First-principles data

- La6SnSb (space group P4/mmm), 121Sb Mössbauer spectrum: r²SCAN Sb Mössbauer shift δ (w.r.t. InSb) 1.55 mm/s, e²qQ for Sb 0.32 mm/s, principal component of the electric field gradient at the antimony site -0.74 ×10²¹ V/m², EFG asymmetry parameter η at the Sb site 0.00
- MnPtZnGa (space group I-4m2, #119): r²SCAN d ln M/d ln V 0.52, B 143 GPa